a-SiO₂, surface OH number density = 4.1 per nm², etch step (*O)3Si(OH) + HBr(g) → (*O)3SiBr + H2O(g) (HBr replacing OH), reactant-state bonds at one Si centre: r(Si–O) = 1.59/1.61/1.64/1.65 Å, cell area = 1.45 nm²
functional: rev-vdW-DF2//r²SCAN+rVV10
remark: r2SCAN+rVV10 missed its lab check on barriers; a lower path may exist; one patch of a glass that a learned potential made; one site of one small amorphous model; the surface is metastable, as it has a lower form
activation barrier relative to the adsorbed state: 1.38 eV
transition-state energy relative to the separated reactants: 0.94 eV
transition-state energy relative to the adsorbed products: 0.53 eV
overall activation barrier including product desorption (maximum energy increase from any state to a subsequent one): 1.38 eV

amorphous Si3N4 with 4.3 NH2 and 4.3 NH per nm², reaction N-H* + MoCl5 → N-MoCl4* + HCl at a full inhibitor layer of pivalic acid (bound by tBuCOOH + NH2* → C5H9O2* + NH3; 3.4 per nm²), 1.16 nm² cell
functional: HSE06-D3(BJ)//r²SCAN+rVV10
remark: not checked against measurements; from a constrained structure, not a true saddle; its edge-sharing tetrahedra may be unusually reactive; its electronic state is in doubt; one patch of a glass that a learned potential made; the slab has a lower form
activation energy from the adsorbed state: 5.52 eV

Si(100) (2×1) surface with two H per dimer, one on each dimer atom, reaction Si-H* + Si2Cl6 → Si-Si(SiCl3)Cl2* + HCl (ligand exchange on a hydrogen-ended surface; SiCl3 = trichlorosilyl), 1.18 nm² supercell
functional: RPBE//r²SCAN+rVV10
remark: not checked against measurements
activation barrier relative to the adsorbed state: 2.15 eV
transition-state energy relative to the separated reactants: 2.71 eV
energy barrier of the reverse surface reaction, from adsorbed products: 1.02 eV
effective energy barrier including the desorption step (largest climb from any state to any later state): 2.71 eV

Si(110) surface with all other surface sites capped by H, reaction GeH3* → GeH* + H2(g) (elimination from an adsorbed fragment; the group's H leaves with one of its own H atoms) at two bonded surface atoms (Ge-GeH3 and Ge-H), 1.25 nm² supercell
functional: r²SCAN+rVV10
remark: not checked against measurements; a higher saddle may lie on the way; the saddle covers only part of the step; the surface rearranged as it relaxed
E_act: 1.75 eV
energy barrier of the reverse surface reaction, from adsorbed products: 0.29 eV

Mo(110) (clean surface), reaction MoCl5 → MoCl5* (between the inhibitors) at a full inhibitor layer of 1-octanethiol (bound by OctSH → C8H17S* + ½ H2; 5.9 per nm²), less one molecule per cell,, surface cell area 1.54 nm²
functional: rev-vdW-DF2//r²SCAN+rVV10
remark: not checked against measurements; the adsorbed precursor is ionized, so this holds only at about one per cell; the inhibitors move aside, over an unknown barrier; the reference layer relaxed to a lower form; the top may be a constrained point on the way into the layer
activation energy from the adsorbed state: 1.18 eV